First-principles data

At the r2SCAN+rVV10 level, the band of the C-H stretch of CH bonded to two C and Ru (4 modes per cell) at the reacting site before the step C5H5* + H* → CpH (earlier: CpH dissociates at a bond to H) on bare Ru(0001) surface (in-plane cell area of 1.0 nm²) (remark: such values missed their lab check in r2SCAN+rVV10) shows a harmonic wavenumber of the band's lowest mode of 3156 cm-1 and a harmonic wavenumber of the band's highest mode of 3183 cm-1.

At the harmonic transition-state theory on rev-vdW-DF2 level, the reaction Hf(NH2)Cp2* → HfCp2* + NH2* on Hf/N-terminated HfN(100) (remark: this method missed its lab check on barriers) shows a log10 of the forward rate constant in s⁻¹ (200 °C) of -0.1, a log10 of the forward rate constant in s⁻¹ (300 °C) of 2.2, a log10 of the forward rate constant in s⁻¹ (400 °C) of 3.8 and a log10 of the backward rate constant in s⁻¹ (300 °C, per site at unit coverages) of 7.8.

According to HSE06, silver at the hafnium position (AgHf) in ZrHfO4 (P-1, No. 2) (alloy with ordered site occupancies) (remark: less sure for a partly filled d or f shell; the host's gap may be too narrow) has a transition level above valence band (+1/-1) of 1.33 eV, a transition level below conduction band (+1/-1) of 4.12 eV, a transition level above valence band (-1/-2) of 2.07 eV, a transition level below conduction band (-1/-2) of 3.38 eV, a transition level above valence band (-2/-3) of 2.88 eV and a transition level below conduction band (-2/-3) of 2.56 eV.

At the transition-state theory on PBEsol level, a single Au adatom at an A step (with a square microfacet) of Rh(111) (remark: the same calculation in r2SCAN+rVV10 missed its lab check on barriers; the prefactor is assumed, and may be tenfold off) shows a rate per path of descending the step by exchange (25 °C) of 0.0025 s⁻¹, a rate per path of descending the step by exchange (100 °C) of 2.2 s⁻¹, a rate per path of descending the step by exchange (250 °C) of 5100 s⁻¹ and a rate per path of descending the step by exchange (400 °C) of 370000 s⁻¹.